DFT results

* amorphous InGaZnO4 of low density (5.24 g/cm³), In atom (neighbours O at 2.04, 2.13, 2.14, 2.18 and 2.30 Å; nearest metal Zn at 3.14 Å; 3.21 Å from the defect) at interstitial H (charge +1; as a hydroxyl; nearest metals Zn at 2.5 Å, Zn at 2.6 Å, Zn at 2.6 Å, In at 2.7 Å and In at 3.2 Å): DFT-r2SCAN (remark: such values missed their lab check, which had only other elements; a learned potential made the glass; includes a lasting rearrangement of the glass) ¹¹⁵In NMR quadrupolar coupling parameter C_Q 147 MHz, quadrupole asymmetry parameter η 0.78
* amorphous 3:1:2 indium-gallium-zinc oxide, In atom (bonded to 5 O; 3.00 Å from the defect) at interstitial H (charge -1; as a hydroxyl; nearest metals Zn at 2.3 Å, In at 2.4 Å, In at 2.7 Å, In at 2.8 Å and In at 3.0 Å): DFT-r2SCAN (remark: such values missed their lab check, which had only other elements; a learned potential made the glass; metals trap two of the electrons, and in HSE06 such forms are almost never as stable as charge +1; includes a lasting rearrangement of the glass; the sign means little, as η is near 1) ¹¹⁵In NMR quadrupolar coupling parameter C_Q 223 MHz, quadrupole asymmetry parameter η 0.93
* amorphous 10:1:1 indium-gallium-zinc oxide, In atom (bonded to 6 O; 3.97 Å from the defect) at interstitial H (charge -1; as H on metal; nearest metals In at 1.8 Å, In at 2.1 Å, In at 2.9 Å, In at 2.9 Å and In at 3.2 Å): DFT-r2SCAN (remark: such values missed their lab check, which had only other elements; a learned potential made the glass; usually not the lowest form at this charge) ¹¹⁵In NMR quadrupolar coupling parameter C_Q -209 MHz, quadrupole asymmetry parameter η 0.63
* amorphous In2O3, In atom (bonded to 5 O; 3.94 Å from the defect) at interstitial H (charge -1; as a hydroxyl; nearest metals In at 2.5 Å, In at 2.5 Å, In at 2.6 Å, In at 2.8 Å and In at 2.8 Å): DFT-r2SCAN (remark: such values missed their lab check, which had only other elements; a learned potential made the glass; it may ionize in a larger cell; metals trap two of the electrons, and in HSE06 such forms are almost never as stable as charge +1; includes a lasting rearrangement of the glass) ¹¹⁵In NMR quadrupolar coupling parameter C_Q -138 MHz, quadrupole asymmetry parameter η 0.57
* amorphous 2:1:1 indium-gallium-zinc oxide, In atom (bonded to 5 O; 3.18 Å from the defect) at an O vacancy (charge +2; the missing O was bonded to 2 In and 2 Zn; nearest metals Zn at 2.2 Å, Zn at 2.4 Å, In at 2.5 Å, In at 2.7 Å and Ga at 2.9 Å): HSE06 on r2SCAN geometries (remark: such values missed their lab check, which had only other elements; a learned potential made the glass; includes a lasting rearrangement of the glass; the sign means little, as η is near 1) ¹¹⁵In NMR quadrupolar coupling parameter C_Q 283 MHz
* amorphous In-Ga-Zn oxide (In:Ga:Zn = 2:2:1), In atom (bonded to 5 O at 2.04 to 2.47 Å), defect-free, quenched sample 4: DFT-r2SCAN (remark: such values missed their lab check, which had only other elements; a learned potential made the glass) ¹¹⁵In NMR quadrupolar coupling parameter C_Q -170 MHz, quadrupole asymmetry parameter η 0.64
* amorphous 1:2:1 indium-gallium-zinc oxide, In atom (bonded to 6 O; 3.46 Å from the defect) at an O vacancy (charge 0; the missing O was bonded to 1 Ga and 3 Zn; nearest metals Zn at 1.5 Å, Zn at 1.6 Å, Zn at 1.6 Å, Ga at 2.7 Å and In at 3.5 Å): LAK on r2SCAN geometries (remark: such values missed their lab check, which had only other elements; a learned potential made the glass; the sign means little, as η is near 1) ¹¹⁵In NMR quadrupolar coupling parameter C_Q -96 MHz
* amorphous In-Ga-Zn oxide (In:Ga:Zn = 4:2:3), In atom (bonded to 5 O; 2.63 Å from the defect) at interstitial H (charge +1; as a hydroxyl; nearest metals In at 2.6 Å, In at 2.6 Å, In at 2.7 Å, Ga at 2.8 Å and In at 3.0 Å): HSE06 on r2SCAN geometries (remark: such values missed their lab check, which had only other elements; a learned potential made the glass; the sign means little, as η is near 1) ¹¹⁵In NMR quadrupolar coupling parameter C_Q 248 MHz
* amorphous In-Ga-Zn oxide (In:Ga:Zn = 4:1:1), In atom (bonded to 6 O; 3.70 Å from the defect) at an O vacancy holding one H (charge -1; as H on metal; the missing O was bonded to 1 In and 2 Ga; nearest metals Zn at 1.7 Å, In at 1.8 Å, In at 2.3 Å, In at 2.4 Å and Ga at 3.5 Å): HSE06 on r2SCAN geometries (remark: such values missed their lab check, which had only other elements; a learned potential made the glass; metals trap two of the electrons, and in HSE06 such forms are almost never as stable as charge +1) ¹¹⁵In NMR quadrupolar coupling parameter C_Q -171 MHz